DFT results

Q: What does r2SCAN give for Ge substituting for Al in Zr6RhAl2 in P-62m (1 in 6)?
A: The DOS within ~0.4 eV of E<sub>F</sub> is 0.943 states/eV per atom.

Q: What does r2SCAN give for Nb<sub>2</sub>CrCo in P4/mmm, tetragonal (remark: doubtful: a missing or small moment may come from starting with too little spin, or none)?
A: The DOS within ~0.4 eV of E<sub>F</sub> is 0.913 states/eV per atom, the modulus of rigidity (Hill average) is 60.33 GPa, the Young's modulus (Voigt–Reuss–Hill average) is 165.7 GPa, the elastic stiffness constant C<sub>11</sub> is 343.6 GPa, the elastic stiffness constant C<sub>12</sub> is 172.4 GPa and the elastic stiffness constant C<sub>13</sub> is 143.8 GPa.

Task: estimate the r2SCAN result for the point defect Zn<sub>Cu</sub> (next to 6 Au and 6 Cu) in Au<sub>4</sub>Cu<sub>5</sub> in I4/mmm, tetragonal (1 in 15).
Answer: DOS within ~0.4 eV of E<sub>F</sub> 0.244 states/eV per atom

Task: estimate the r2SCAN result for La<sub>3</sub>Rh<sub>2</sub>PtSn<sub>3</sub> in P31m, trigonal.
Answer: DOS within ~0.4 eV of E<sub>F</sub> 0.493 states/eV per atom

Q: What does HSE06 give for P substituting for Te in Sc6IrTe2 in P31m (1 in 12)?
A: The DOS within ~0.4 eV of E<sub>F</sub> is 0.586 states/eV per atom.

Task: estimate the r2SCAN result for BaZn2AlGe in C2.
Answer: DOS within ~0.4 eV of E<sub>F</sub> 0.287 states/eV per atom

Task: estimate the HSE06 result for BaCa<sub>2</sub>Mg<sub>2</sub>In<sub>2</sub> in R-3m, rhombohedral.
Answer: DOS within ~0.4 eV of E<sub>F</sub> 0.390 states/eV per atom

Task: estimate the PBEsol result for the point defect In<sub>Mg</sub> in Mg<sub>3</sub>Pt<sub>3</sub>Al<sub>2</sub> in P6<sub>3</sub>/mcm, hexagonal (1 in 12).
Answer: DOS within ~0.4 eV of E<sub>F</sub> 0.346 states/eV per atom

Q: What does AM05 give for a neutral Ga vacancy (site 3 of 3) in HfFe6Ga6 in Immm (26-atom cell)?
A: The DOS within ~0.4 eV of E<sub>F</sub> is 0.681 states/eV per atom, the electron spin polarization in an energy window around E<sub>F</sub> is -29.20 %, the net magnetic moment of the simulation cell (spin only) is 22.72 μB and the maximum site-projected spin moment is 2.049 μB.

Q: What does HSE12 give for Nb<sub>4</sub>Mn<sub>4</sub>Ni<sub>4</sub>Al<sub>3</sub>Ga in P-43m, cubic?
A: The DOS within ~0.4 eV of E<sub>F</sub> is 0.470 states/eV per atom.

Task: estimate the r2SCAN result for the point defect S<sub>P</sub> in rocksalt scandium phosphide in Fm-3m, cubic (1 in 27).
Answer: DOS within ~0.4 eV of E<sub>F</sub> 0.116 states/eV per atom

Q: What does LDA give for the point defect Ga<sub>Ni</sub> in PdNiGe in P4/nmm, tetragonal (25% Ga)?
A: The DOS within ~0.4 eV of E<sub>F</sub> is 0.541 states/eV per atom.

Q: What does r2SCAN give for the point defect Ga<sub>Zn</sub> (3-fold site) in Sr<sub>2</sub>PdZn<sub>5</sub> in P2<sub>1</sub>/m, monoclinic (1 in 20)?
A: The DOS within ~0.4 eV of E<sub>F</sub> is 0.447 states/eV per atom.

Task: estimate the HISS result for the neutral point defect v<sub>Si</sub> in Ti<sub>3</sub>SiGe<sub>2</sub> in P6<sub>3</sub>/mmc, hexagonal (36-atom cell).
Answer: DOS within ~0.4 eV of E<sub>F</sub> 0.289 states/eV per atom

Q: What does HSE12s give for orthorhombic platinum silicide?
A: The DOS within ~0.4 eV of E<sub>F</sub> is 0.194 states/eV per atom.

Task: estimate the PBEsol result for the point defect Ge<sub>Al</sub> (5-fold site) in CaPt<sub>4</sub>Al<sub>6</sub> in P-6m2, hexagonal (1 in 18).
Answer: DOS within ~0.4 eV of E<sub>F</sub> 0.366 states/eV per atom

Q: What does rev-vdW-DF2 give for Ca<sub>2</sub>YCu<sub>9</sub> in C2/m, monoclinic?
A: The DOS within ~0.4 eV of E<sub>F</sub> is 0.509 states/eV per atom.

Q: What does PBEsol give for the neutral point defect v<sub>Ge</sub> in Fe<sub>4</sub>CoGe<sub>2</sub> in R-3m, rhombohedral (28-atom cell)?
A: The DOS within ~0.4 eV of E<sub>F</sub> is 0.777 states/eV per atom, the electron spin polarization in an energy window around E<sub>F</sub> is -0.03 % and the maximum site-projected spin moment is 2.305 μB.

Task: estimate the r2SCAN+SOC result for a neutral Tc vacancy in Rb2TcCl6 in Fm-3m (36-atom cell).
Answer: DOS within ~0.4 eV of E<sub>F</sub> 0.792 states/eV per atom

Task: estimate the BEEF-vdW result for a neutral Au interstitial in Ni3Au2CuSn6 in P-31m (36-atom cell).
Answer: DOS within ~0.4 eV of E<sub>F</sub> 0.413 states/eV per atom

Q: What does LDA give for Mo<sub>3</sub>Ru in Pm-3n, cubic?
A: The DOS within ~0.4 eV of E<sub>F</sub> is 1.101 states/eV per atom.

Q: What does LAK give for the neutral point defect Y<sub>Pt</sub> (site 1 of 3) in Y<sub>2</sub>Pt<sub>4</sub>GeSi<sub>3</sub> in P-4m2, tetragonal (30-atom cell)?
A: The DOS within ~0.4 eV of E<sub>F</sub> is 0.357 states/eV per atom.

Q: What does HSE06 give for the neutral point defect v<sub>As</sub> (3-fold site) in Sr<sub>3</sub>Cu<sub>4</sub>As<sub>4</sub> in P-3m1, trigonal (33-atom cell)?
A: The DOS within ~0.4 eV of E<sub>F</sub> is 0.313 states/eV per atom.

Task: estimate the r2SCAN result for BaGaSnSb<sub>3</sub> in P2<sub>1</sub>/m, monoclinic.
Answer: DOS within ~0.4 eV of E<sub>F</sub> 0.187 states/eV per atom

Task: estimate the r2SCAN+D3(BJ)-ATM result for the neutral point defect Va<sub>Ta</sub> in Ta<sub>2</sub>V<sub>3</sub>W in R-3m, rhombohedral (24-atom cell).
Answer: DOS within ~0.4 eV of E<sub>F</sub> 0.931 states/eV per atom

Task: estimate the BEEF-vdW result for Zr8C4N in R-3m (remark: doubtful: the average over energy may be far from the value at the Fermi level itself, and can even change the other way).
Answer: DOS within ~0.4 eV of E<sub>F</sub> 0.403 states/eV per atom

Q: What does r2SCAN give for a neutral Pd vacancy (site 2 of 5) in WMnPd14 in P4/mmm (32-atom cell)?
A: The DOS within ~0.4 eV of E<sub>F</sub> is 1.006 states/eV per atom, the electron spin polarization in an energy window around E<sub>F</sub> is -4.60 %, the net magnetic moment of the simulation cell (spin only) is 9.459 μB and the maximum site-projected spin moment is 4.241 μB.

Q: What does PBEsol give for the point defect Hf<sub>Ta</sub> (next to 8 Ta) in Ta<sub>7</sub>Mo in Cmmm, orthorhombic (14.3% Hf)?
A: The DOS within ~0.4 eV of E<sub>F</sub> is 1.220 states/eV per atom.

Task: estimate the r2SCAN+SOC result for the neutral point defect v<sub>Ag</sub> in Pt<sub>4</sub>AgZn<sub>5</sub> in P4/mmm, tetragonal (40-atom cell).
Answer: DOS within ~0.4 eV of E<sub>F</sub> 0.232 states/eV per atom

Q: What does HSE06 give for the point defect Zn<sub>Si</sub> in Zr<sub>6</sub>FeSi<sub>2</sub> in P31m, trigonal (1 in 6)?
A: The DOS within ~0.4 eV of E<sub>F</sub> is 0.770 states/eV per atom.

Task: estimate the vdW-DF2 result for Ti<sub>2</sub>Nb<sub>2</sub>CN<sub>3</sub> in C2/m, monoclinic.
Answer: DOS within ~0.4 eV of E<sub>F</sub> 0.361 states/eV per atom

Q: What does PBEsol give for the point defect Zr<sub>W</sub> in WTi<sub>2</sub>VC<sub>4</sub> in R-3m, rhombohedral (1 in 4)?
A: The DOS within ~0.4 eV of E<sub>F</sub> is 0.368 states/eV per atom.